r2SCAN+rVV10 predicts that Hg<sub>2</sub>PoS in F-43m, #216 has a calculated density of 8.46 g/cm³, an E<sub>compound</sub> − E<sub>competing</sub> phases of 103 meV atom⁻¹, an E<sub>coh</sub> of 1.79 eV atom⁻¹ and a D(E<sub>F</sub>) of 0.16 per eV per atom. r²SCAN gives SiB2CS2 in P3m1 a shear modulus G of 44 GPa and an elastic modulus of 105 GPa.